{"compound": "MgCd2Se2S", "space_group": "Cmc21, No. 36", "method": "a search for surface states (r²SCAN+rVV10)", "remark": "may differ on a face or cut of like energy", "theoretical band gap of the surface at the semilocal level [eV]": 1.96}